Computed values

Formula & Symmetry & Case & Method & Remark & Result \\
\hline
MoWSSe$_3$ & No. 6 & - & DSH & - & calculated band gap 1.50 eV \\
WSnS2Te2 & Cm & sheet, 1 layer & HSE12s & - & calculated band gap 0.00 eV \\
InPt$_3$(100) surface & No. 139 & 8.1 Å thick & r2SCAN & - & surface formation energy 1.58 J/m² \\
Mg6CrMnO8 & P4/mmm & - & LDA & - & electronic density of states near the Fermi level (within about 0.4 eV) 0.403 states/eV per atom; spin polarization around the Fermi energy 4.50 %; maximum site-projected spin moment 4.677 μB \\
Ti2CrAg & P4/mmm & - & r2SCAN & - & ΔE$_f$ 0.05 eV per atom \\
InTiHf$_2$C & No. 10 & point defect Ga$_{In}$, 1/6 substitution & PBEsol & doubtful: it relaxed to a cell whose proportions differ from the given one's by over 8% & electronic density of states near the Fermi level (within about 0.4 eV) 0.601 states/eV per atom \\
Ti$_6$CBi$_2$(101) surface & No. 139 & 14.5 Å thick & MACE-MPA-0 (machine-learned potential) & - & surface formation energy 1.27 J/m² \\
ordered In$_{0.375}$Ga$_{0.625}$Sb & No. 115 & neutral point defect Vac$_{In}$ (site 2 of 2), vs. pure elements, 32 atoms/cell & r2SCAN & doubtful & formation enthalpy 2.02 eV \\
perovskite GaYO$_3$ & - & - & r²SCAN0 & - & calculated max. energy gap near E$_F$ 7.344 eV; calculated gap between the highest occupied and lowest unoccupied levels 7.344 eV \\
CaSrNI(11$\bar{2}$0) surface & No. 166 & 7.7 Å thick & PET-OMat-S+D3(BJ) (machine-learned potential) & - & surface formation energy 0.66 J/m² \\
ordered SrTe$_{0.75}$Se$_{1.25}$ & No. 1 & - & r2SCAN & - & ΔE$_f$ -1.44 eV per atom \\
Ru$_2$VMg(110) surface & No. 123 & 8.4 Å thick & optB88-vdW & - & electronic density of states near the Fermi level (within about 0.2 eV) 0.860 states/eV per atom \\
ZnCrSF$_5$ & No. 1 & point defect Ga$_{Zn}$ (4-fold site), 1/4 substitution & PBEsol & - & substitution energy E$_{sub}$ -0.70 eV \\
Zr$_4$ScSe$_8$ & No. 166 & neutral point defect C$_{i}$, vs. pure elements, 26 atoms/cell & PET-OMAD-S (machine-learned potential) & - & formation enthalpy 2.21 eV \\
Mo$_2$W$_2$Ta$_3$P$_7$ & No. 156 & neutral point defect Vac$_{P}$ (site 1 of 7), vs. pure elements, 42 atoms/cell & MS-PBEl & doubtful: it includes the strain energy of another functional's geometry & formation enthalpy 3.23 eV \\
ZrP$_2$O$_6$F$_2$ & No. 164 & ultrathin sheet, layer count 1 & LDA & doubtful: it includes the strain energy of another functional's geometry & ΔE$_f$ -3.02 eV per atom \\